| Formula | Symmetry | System | Functional | Remark | Result |
|---|---|---|---|---|---|
| BeSnPAs | I212121 | Sn-site Bi (Bi(Sn)), 1 in 10 | HISS | - | calculated energy of the lowest unoccupied state relative to the highest occupied state 0.563 eV; total magnetic moment per cell 1 μB; largest atomic spin magnetic moment 0.144 μB |
| zirconium manganese gallium germanide (ZrMn6GaGe5) | P-6m2 | Ge-site Si (Si(Ge)) (site 4 of 4), 1 in 15 | r²SCAN | - | ΔE_sub -0.11 eV |
| titanium chromium aluminum carbide (Ti2Cr2AlC3) | P63/mmc | - | OFR2 | - | electronic density of states near the Fermi level (within about 0.4 eV) 0.486 states/eV per atom; near-EF spin polarization 30.35 %; largest atomic spin magnetic moment 1.269 μB |
| Mg4AlTaO8 | F-43m | Mo substituting for Ta, 1 in 4 | MS-B86bl | - | total magnetic moment per cell 0.998 μB; largest atomic spin magnetic moment 0.797 μB |
| Ag2GeS2Se | Cmc21 | (100) face, 5.9 Å film | r²SCAN | - | valence band maximum below the vacuum level 5.87 eV |
| Sc-Au-Ag compound ScAuAg | I4mm | (110) face, 9.9 Å film | TM | - | work function Φ 4.17 eV |
| Pd-Sn compound Pd2Sn | Pnma | (010) face, 4.3 Å film | PBEsol | - | electronic density of states near the Fermi level (within about 0.2 eV) 0.766 states/eV per atom |
| Ti6CuTe2 | - | (10-10) film, about 12 Å thick (on the ordered crystal's own axes), with Zr for the outermost Ti | PBEsol | - | work function Φ 3.59 eV |
| iron cobalt germanide (Fe6CoGe) | P4/mmm | Co-site Al (Al(Co)), 1 in 4 | PBEsol | - | electronic density of states near the Fermi level (within about 0.4 eV) 0.888 states/eV per atom; near-EF spin polarization -17.45 %; total magnetic moment per cell 55.01 μB; largest atomic spin magnetic moment 2.437 μB |
| Sr-Mg-Au-Ga compound SrMg2AuGa | I4mm | - | PET-OMAD-S (machine-learned potential) | - | modulus of rigidity (Hill average) 16.03 GPa; VRH Young's modulus 43.09 GPa; stiffness matrix element C11 54.71 GPa; stiffness matrix element C12 38.13 GPa; stiffness matrix element C13 41.61 GPa; stiffness matrix element C33 65.83 GPa |
| Ba3InSe4Cl | I4/mcm | neutral Ba vacancy (9-fold site), 36-atom cell, from the pure elements | N12 | doubtful: it includes the strain energy of another functional's geometry | ΔEf 5.74 eV |
| Fe-Rh-Ni compound FeRh4Ni | Pm | - | r²SCAN | - | a-axis length 2.680 Å; unit-cell parameter b 4.255 Å; c 7.071 Å; density 11.04 g/cc; ⟨dNN⟩ 2.611 Å; mean interatomic distance between iron and its 12 nearest neighbouring atoms 2.644 Å |